First-principles data

CCa6P2Te [No. 123]
functional: HSE06@PBE
calculated electronic band gap: 0.6 eV

NbSi4Ta3 [No. 47], at 20 GPa
functional: PBEsol
average DOS within approximately ±0.2 eV of the Fermi level: 0.398 states/eV per atom